First-principles data

According to r2SCAN+D3(BJ)-ATM, a neutral Ga-on-P antisite (Ga_P) (site 1 of 6) in Ga₅InP₆ [Pm] (24-atom supercell, referenced to the pure elements) has an E_f of 2.51 eV. According to SOGGA11, a neutral Ga vacancy (4-fold site) in Ba2Au4Ga3Sn [P-4m2] (30-atom cell, from the pure elements) (remark: doubtful: it includes the strain energy of another functional's geometry) has an E_f of 0.70 eV. At the MACE-MPA-0 (machine-learned potential) level, a neutral Sc-on-Pd antisite in ScPdNiGa [F-43m] (32-atom cell, from the pure elements) shows an E_f of 1.49 eV. At the MACE-MPA-0 (machine-learned potential) level, a neutral Ga-on-Al antisite (Ga_Al) (site 1 of 3) in AlGaO₃ [Cm] (30-atom supercell, referenced to the pure elements) shows an E_f of 3.16 eV. According to r2SCAN+rVV10+SOC, a neutral missing N atom (v_N) (site 3 of 3) in TiHf₅C₃N₃ [P3m1] (36-atom supercell, referenced to the pure elements) (remark: doubtful: it includes the strain energy of another functional's geometry) has an E_f of 3.69 eV. According to HSE06+D3(BJ), a neutral S interstitial (Sᵢ) in ordered Hf₀.₈Ti₀.₂S₂ [P-3m1] (45-atom supercell, referenced to the pure elements) (remark: doubtful: it includes the strain energy of another functional's geometry) has an E_f of 1.16 eV. At the r2SCAN+rVV10 level, a neutral missing O atom (v_O) in quadruple perovskite CdCu₃Fe₄O₁₂ (40-atom supercell, referenced to the pure elements) (remark: doubtful: it includes the strain energy of another functional's geometry) shows an E_f of 2.09 eV. According to PET-OMat-S (machine-learned potential), a neutral interstitial H atom (Hᵢ) in CoLaC [P4₂/mmc] (24-atom supercell, referenced to the pure elements) has an E_f of -0.54 eV. According to SOGGA, a neutral I interstitial (Iᵢ) in AuPb₂I₇ [P-1] (30-atom supercell, referenced to the pure elements) (remark: doubtful: it includes the strain energy of another functional's geometry) has an E_f of 0.18 eV. According to PET-OMAD-S (machine-learned potential), a neutral missing Ga atom (v_Ga) in GaRu₂P [P4/mmm] (32-atom supercell, referenced to the pure elements) has an E_f of 1.25 eV. At the PET-OMat-S (machine-learned potential) level, a neutral missing S atom (v_S) (site 3 of 4) in CdS [R3m] (32-atom supercell, Cd-rich conditions) shows an E_f of 1.36 eV. According to DFT-HSE06, a neutral missing Sr atom (v_Sr) (15-fold site) in AlZn₃Sr₃ [P-1] (28-atom supercell, referenced to the pure elements) (remark: doubtful: it includes the strain energy of another functional's geometry) has an E_f of 2.03 eV. At the r2SCAN+D3(BJ)-ATM level, a neutral Ti-on-Sc antisite (next to 4 Ti and 8 Zr) in Sc2HfZr4Ti [P4/mmm] (32-atom cell, from the pure elements) shows an E_f of 0.06 eV. At the TM level, a neutral missing Ge atom (v_Ge) (10-fold site) in ordered TiSi₀.₅Ge₁.₅ [C222] (36-atom supercell, referenced to the pure elements) (remark: doubtful: it includes the strain energy of another functional's geometry) shows an E_f of 2.27 eV. At the DFT-r2SCAN level, a neutral In-on-Al antisite (In_Al) (site 2 of 5) in Al₅In₂AsSb₆ [Imm2] (28-atom supercell, referenced to the pure elements) shows an E_f of 0.11 eV. According to DFT-r2SCAN, a neutral missing Br atom (v_Br) in GaCuBr₄ [I-4] (30-atom supercell, referenced to the pure elements) has an E_f of 2.82 eV. According to SevenNet-l3i5 (machine-learned potential), a neutral Nb-on-Ni antisite (Nb_Ni) in NiNb₃ [Pm-3n] (32-atom supercell, Ni-rich conditions) has an E_f of 0.78 eV. According to DFT-HSE06, a neutral interstitial H atom (Hᵢ) in AgAuCa₆ [I4/mmm] (32-atom supercell, referenced to the pure elements) (remark: doubtful: it includes the strain energy of another functional's geometry) has an E_f of -0.68 eV. According to PET-MAD-S 1.6 (machine-learned potential), a neutral Pt-on-Ag antisite (Pt_Ag) in Ag₂Pt₇La₃ [C2/m] (36-atom supercell, referenced to the pure elements) has an E_f of -1.31 eV. According to DFT (LDA), a neutral Mg-on-Ni antisite (Mg_Ni) in Ni₃Mg₂Si Laves phase (24-atom supercell, referenced to the pure elements) has an E_f of 1.97 eV. According to r2SCAN+D3(BJ)-ATM, a neutral Si interstitial (Siᵢ) in In₂SiO₅ [P-1] (32-atom supercell, referenced to the pure elements) has an E_f of 3.40 eV. According to DFT-r2SCAN, a neutral missing Ca atom (v_Ca) in SnCuCa [P31m] (27-atom supercell, referenced to the pure elements) has an E_f of 2.50 eV. At the DFT-r2SCAN level, a neutral missing As atom (v_As) (site 1 of 2) in AlGa₆P₅As₂ [Cm] (42-atom supercell, referenced to the pure elements) shows an E_f of 3.77 eV. At the r2SCAN+rVV10 level, a neutral Ru-on-Cr antisite (Ru_Cr) in Ru₃Cr [Imm2] (36-atom supercell, Cr-rich conditions) shows an E_f of -0.55 eV. According to r2SCAN+rVV10, a neutral missing Mg atom (v_Mg) (next to 10 Mg, 1 Si and 1 Zn) in ZnMg₁₄Si [P-6m2] (32-atom supercell, referenced to the pure elements) (remark: doubtful: it includes the strain energy of another functional's geometry) has an E_f of 0.75 eV. According to PET-MAD-S 1.6+D3(BJ) (machine-learned potential), the neutral vacancy (v_Se) (site 1 of 4) in Se [P2₁2₁2₁] (32-atom supercell, referenced to the pure elements) has an E_f of 0.13 eV. According to rVV10, a neutral missing W atom (v_W) (next to 1 S and 5 Se) in W₂Ta₂S₃Se₅ [Pm] (24-atom supercell, referenced to the pure elements) has an E_f of 3.93 eV. At the r2SCAN+SOC level, a neutral missing Nb atom (v_Nb) in Nb₃ZrMg₄N₈ [R-3m] (32-atom supercell, referenced to the pure elements) (remark: doubtful: it includes the strain energy of another functional's geometry) shows an E_f of 4.56 eV. At the PET-MAD-S 1.6 (machine-learned potential) level, a neutral missing Cu atom (v_Cu) in CuRh₃Y₂ [R-3m] (24-atom supercell, referenced to the pure elements) shows an E_f of 2.05 eV. According to SevenNet-0 (machine-learned potential), a neutral missing As atom (v_As) in ordered InAs₀.₂₅Sb₀.₇₅ [Pmm2] (32-atom supercell, referenced to the pure elements) (remark: doubtful) has an E_f of 1.44 eV. At the MACE-MPA-0 (machine-learned potential) level, a neutral interstitial H atom (Hᵢ) in Zn₄CdMgS₆ [P3m1] (36-atom supercell, referenced to the pure elements) shows an E_f of 1.02 eV. At the DFT-HSE06 level, a neutral interstitial N atom (Nᵢ) in TiScP [P4/nmm] (48-atom supercell, referenced to the pure elements) (remark: doubtful: it includes the strain energy of another functional's geometry) shows an E_f of -1.80 eV.